First-principles data

Calculations on a neutral Te-on-S antisite (site 1 of 3) in MgCd6S3Te4 (R3m) (42-atom cell) with r2SCAN yield an average displacement of first-nearest-neighbor atoms away from the defect site of 0.219 Å and a maximum host-atom displacement of 0.270 Å.